Calculated properties

elementary step CH3OH* ⟶ CH3O* + H* on a Ru(0001) surface precovered with trimethylenemethane, C(CH2)3, at 2.9 nm⁻², 1.02 nm² cell, tmm: trimethylenemethane by rev-vdW-DF2 -> d_TS(O-H), breaking bond 1.44 Å, magnitude of the imaginary frequency at the transition state in the rigid-slab approximation 912 cm^-1, q_Bader(ads) at the TS -0.45 e, ZPE difference between transition state and initial state -0.19 eV
elementary step CF3C(O)CHC(CF2)OH* → CF2C(O)CHC(CF3)O* + H* on the Al/Cu-terminated η2-CuAl(001) surface, with cell axes ordered b < c < a by rev-vdW-DF2 (remark: the surface itself rearranges) -> d_TS(O-H), breaking bond 1.26 Å, magnitude of the imaginary frequency at the transition state in the rigid-slab approximation 935 cm^-1, q_Bader(ads) at the TS -2.65 e, ZPE difference between transition state and initial state -0.19 eV
formation of HCOO* and H* from HCOOH* on the Rh(111) slab with EtCp preadsorbed at a surface density of 1.9 nm⁻², 1.57 nm² cell by rev-vdW-DF2 -> d_TS(O-H), breaking bond 1.36 Å, magnitude of the imaginary frequency at the transition state in the rigid-slab approximation 925 cm^-1, q_Bader(ads) at the TS -0.37 e, ZPE difference between transition state and initial state -0.17 eV
reaction OH* → H* + O* on Ru/Si-terminated CsCl-type RuSi(110) precovered with 12.3 Si per nm², 0.97 nm² cell by rev-vdW-DF2 -> d_TS(O-H), breaking bond 1.25 Å, magnitude of the imaginary frequency at the transition state in the rigid-slab approximation 1446 cm^-1, q_Bader(ads) at the TS -1.23 e, ZPE difference between transition state and initial state -0.16 eV